Calculated properties

Crystal  Space group  System  Functional  Remark  Result
antimony(III) telluride  -  Te primary knock-on atom (PKA), tetradymite structure, primary knock-on atom coordinated by 3 Sb, 140-atom simulation cell at 0 K with the r2SCAN+rVV10 lattice, recoil roughly antiparallel to one bond (about 3° off), 86° from the nearest bond direction, 122° from [0001], straight-line path passing 1.2 Å from the Te atom 3.7 Å ahead, single 11.9 eV recoil event  r2SCAN meta-GGA  not checked against measurements  maximum potential energy along the trajectory relative to the perfect crystal 9.24 eV
ordered In0.5Ga0.5As  -  Ga primary knock-on atom (PKA), CuAu-ordered ZB, knock-on atom with 4 As neighbours, 144-atom box at 0 K, recoil direction [0.32 -1 -0.62], 23° off the nearest bond, undeflected path passing 1.0 Å from the As atom 2.3 Å ahead, single 24.8 eV recoil run  r2SCAN meta-GGA  not checked against measurements  maximum potential energy along the trajectory relative to the perfect crystal 20.15 eV
hafnia  -  Hf primary knock-on atom (PKA), monoclinic (baddeleyite), β = 99° with a < b < c, 7-coordinated by O, N = 192, T = 0 K, recoil roughly 3° off a bond, away from that neighbour, 16° from the direction to a bonded neighbour, 68° from the c axis, 0.6 Å miss distance from the O atom 2.1 Å ahead, one trajectory, recoil energy 61.6 eV  r2SCAN molecular dynamics  -  potential energy relative to the perfect crystal at 92.54 fs 36.48 eV; potential energy relative to the perfect crystal at 139.33 fs 42.34 eV; potential energy relative to the perfect crystal at 206.21 fs 40.22 eV; potential energy relative to the perfect crystal at 310.59 fs 34.08 eV; potential energy relative to the perfect crystal at 464.34 fs 28.41 eV; potential energy relative to the perfect crystal at 696.83 fs 23.04 eV
IGZO  -  O primary knock-on atom (PKA), layered Ga/Zn-ordered structure (b < a < c), PKA bonded to 2 Ga and 2 Zn, 182-atom supercell at 0 K, recoil along [0.73 1 0.09], 38° from aiming at a bonded neighbour, passing 0.5 Å from the O atom 3.2 Å ahead, one trajectory after a 15.7 eV recoil  HSE06 on r2SCAN geometries  not checked against measurements; may be off, as a trajectory didn't conserve energy well; may depend on the k-points and the cell's size  maximum potential energy along the trajectory relative to the perfect crystal 12.56 eV
hexagonal gallium nitride  P6_3mc  Ga primary knock-on atom (PKA), B4 (wurtzite) structure, knock-on atom with 4 bonds to N, 192-atom box at 0 K, impulse tilted about 3° from one bond and directed towards its other end, 3° from aiming at a first neighbour, at 108° to the c axis, N atom at forward distance 1.9 Å and lateral offset 0.1 Å, one simulation with 27.1 eV initial kinetic energy  r2SCAN molecular dynamics  -  potential energy relative to the perfect crystal at 58.8 fs 19.23 eV; potential energy relative to the perfect crystal at 86.1 fs 21.29 eV; potential energy relative to the perfect crystal at 129.55 fs 21.80 eV; potential energy relative to the perfect crystal at 192.88 fs 19.09 eV; potential energy relative to the perfect crystal at 290.49 fs 19.96 eV; potential energy relative to the perfect crystal at 434 fs 18.67 eV
tungsten diselenide  -  Se primary knock-on atom (PKA), 2H polytype, coordinated by 3 W, 150-atom supercell, T = 0 K, r2SCAN+rVV10 lattice parameters, recoil direction about 3° from [10-10] and 65° from the direction to a bonded neighbor, impact parameter 1.5 Å with the W atom 3.9 Å ahead, single trajectory at a recoil energy of 51.4 eV  r2SCAN molecular dynamics  -  potential energy relative to the perfect crystal at 6.06 fs 2.17 eV; potential energy relative to the perfect crystal at 8.12 fs 3.62 eV; potential energy relative to the perfect crystal at 12.34 fs 7.32 eV; potential energy relative to the perfect crystal at 19.1 fs 14.95 eV; potential energy relative to the perfect crystal at 27.01 fs 20.03 eV; potential energy relative to the perfect crystal at 41.42 fs 15.79 eV
cubic aluminum antimonide  F-43m  Sb primary knock-on atom (PKA), E_PKA = 14.3 eV, one run, T = 0 K, 144 atoms, CN = 4 (Al), initial velocity along [0.32 -0.48 1], 26° off the PKA→bonded neighbor vector, impact parameter b = 1.2 Å to Al 2.4 Å ahead  HSE06 on r2SCAN geometries  not checked against measurements  maximum potential energy along the trajectory relative to the perfect crystal 12.08 eV
AlAs  F-43m  recoiling As atom, bonded to 4 Al, 144-atom cell at 0 K, kicked along [-0.2 -1 -0.57], 29° from pointing at a bonded neighbour, on a line that passes 1.2 Å from the Al atom 2.1 Å ahead, one trajectory after a recoil of 29.7 eV  r2SCAN molecular dynamics  -  potential energy relative to the perfect crystal at 6.49 fs 2.13 eV; potential energy relative to the perfect crystal at 7.82 fs 3.13 eV; potential energy relative to the perfect crystal at 12.03 fs 6.42 eV; potential energy relative to the perfect crystal at 18.39 fs 6.77 eV; potential energy relative to the perfect crystal at 27.73 fs 7.99 eV; potential energy relative to the perfect crystal at 40.52 fs 11.75 eV
GaP  F-43m  recoiling Ga atom, bonded to 4 P, 144-atom cell at 0 K, kicked along [-1 1 0.2], 43° from pointing at a bonded neighbour, on a line that passes 0.5 Å from the Ga atom 3.8 Å ahead, one trajectory after a recoil of 13.1 eV  HSE06 on r2SCAN geometries  not checked against measurements  maximum potential energy along the trajectory relative to the perfect crystal 10.40 eV
molybdenum disulphide  -  S primary knock-on atom (PKA), 2H stacking, PKA with 3 bonded Mo, 150-atom cell, 0 K, lattice from r2SCAN+rVV10, launched along [0.8 -1 0.2 -0.14] (60° from a bonded neighbour), path 1.4 Å from the S atom 2.8 Å in front, one trajectory with 13.1 eV recoil energy  r2SCAN molecular dynamics  -  potential energy relative to the perfect crystal at 442.99 fs 8.43 eV
cubic gallium antimonide  F-43m  Ga primary knock-on atom (PKA), E_PKA = 15.7 eV, one run, T = 0 K, 144 atoms, CN = 4 (Sb), initial velocity along [-1 -0.72 0.65], 11° off the PKA→bonded neighbor vector, impact parameter b = 0.5 Å to Sb 2.6 Å ahead  r2SCAN molecular dynamics  the pseudopotentials are a few % off in the closest collision  potential energy relative to the perfect crystal at 57.52 fs 5.70 eV; potential energy relative to the perfect crystal at 88.48 fs 7.60 eV; potential energy relative to the perfect crystal at 134.47 fs 10.58 eV; potential energy relative to the perfect crystal at 194.47 fs 12.14 eV; potential energy relative to the perfect crystal at 292.17 fs 11.84 eV; potential energy relative to the perfect crystal at 435.47 fs 9.29 eV
tungsten disulfide  -  W primary knock-on atom (PKA), 2H polytype, coordinated by 6 S, 150-atom supercell, T = 0 K, r2SCAN+rVV10 lattice parameters, recoil direction about 3° from [0001] and 48° from the direction to a bonded neighbor, impact parameter 0.2 Å with the S atom 4.7 Å ahead, single trajectory at a recoil energy of 15.7 eV  HSE06 on r2SCAN geometries  not checked against measurements  maximum potential energy along the trajectory relative to the perfect crystal 14.35 eV